Q: What does r2SCAN give for TaInBi2O7 [#74]?
A: The B_0 is 163 GPa.

Q: What does r2SCAN give for Sc6TeSe2 [#14]?
A: The B_0 is 70 GPa.

Q: What does r2SCAN+rVV10 give for ZrCuCsS3 [#63]?
A: The B_0 is 47 GPa.

Q: What does PBEsol give for SnHf3C [#63]?
A: The B_0 is 146 GPa.

Q: What does r2SCAN give for chromium antimonate (CrSbO4) [#109]?
A: The B_0 is 222 GPa.

Q: What does r2SCAN give for Ti4O [#13]?
A: The B_0 is 154 GPa.

Task: estimate the r2SCAN result for PaNi3 [P63/mmc].
Answer: B_0 179 GPa

Task: estimate the r2SCAN result for Gd2SiO5 [P21/c].
Answer: B_0 138 GPa

Q: What does r2SCAN give for AlCuY [#189]?
A: The B_0 is 88 GPa.

Task: estimate the r2SCAN result for SnEuI4 [#10].
Answer: B_0 8 GPa

Task: estimate the r2SCAN+rVV10 result for Sc4SbTe4 [#12].
Answer: B_0 51 GPa

Q: What does r2SCAN give for LiRhS2 [P-3m1]?
A: The B_0 is 76 GPa.